Simulation summary

* Fe3SnSe2 [P63/mmc]: HSE06 (remark: doubtful: it includes the strain energy of another functional's geometry) formation energy from the elements 0.01 eV/atom
* FePt2Pd [Pmmm]: HSE06 cell volume per atom 14.6 Å3/atom
* YIn3N4 [Pm-3m]: PET-OMAD-S (machine-learned potential) bulk modulus K 159 GPa
* C30H10F6N2O4S2 [P21/c], at 2 GPa: HSE06+D3(BJ) calculated electronic band gap 1.38 eV
* Nb3Si2 [P4/mbm], -3% biaxial strain in the (110) plane: SCAN cell volume per atom 15.3 Å3/atom
* rock-salt InSe [Fm-3m]: HSE06 formation energy from the elements -0.47 eV/atom [experimental value: InSe (phase not stated): formation enthalpy -118 kJ/mol (powder, 298.15 K, uncertainty 13 kJ/mol, auxiliary data not documented, oxygen combustion calorimetry)]
* FeRu6Zn [P4/mmm]: r2SCAN cell volume per atom 13.2 Å3/atom
* TiGeO4 [I41/amd]: DD-r2SCANH calculated direct gap Eg,dir 4.723 eV
* Mn5Ir [P4/mmm]: LDA (remark: doubtful) DOS within ~0.2 eV of EF 1.601 states/eV per atom, spin polarization near the Fermi level -5.61 %, maximum site-projected spin moment 2.158 Bohr magnetons, magnetocrystalline anisotropy energy (positive for an easy axis) -0.187 meV atom⁻¹, volumetric magnetocrystalline anisotropy Kmc (positive for easy axis, negative for easy plane) -2.553 MJ/m³, mL (most magnetic element) 0.015 Bohr magnetons
* C6H10O6 [C2], at 6 GPa: TASK calculated electronic band gap 4.96 eV
* TaW7 [C2/m], -1.6% uniaxial strain along [100]: PBEsol cell volume per atom 15.8 Å3/atom
* CdHfO3 [R-3], at 6 GPa: r2SCAN (remark: doubtful) c lattice constant 14.65 angstrom
* Ba3HfMn2O9 [P-3m1], +3% shear strain between [0001] and [11-20]: PBEsol+U maximum site-projected spin moment 2.854 Bohr magnetons
* Pd2Pb [P63/mmc], -1% biaxial strain in the (0001) plane: r2SCAN cell volume per atom 17.8 Å3/atom
* IrNO2F6 [Cmmm]: LDA DOS within ~0.2 eV of EF 0.704 states/eV per atom, spin polarization near the Fermi level -99.85 %, maximum site-projected spin moment 1.165 Bohr magnetons
* Mg3Pd4Al2 [P-3m1]: PET-MAD-S 1.6 (machine-learned potential) C44 43.65 GPa, ν (Hill average) 0.327, aggregate compressional wave velocity VP 4.962 km s⁻¹, polycrystalline transverse sound velocity 2.514 km s⁻¹, θD from elastic constants 337.4 K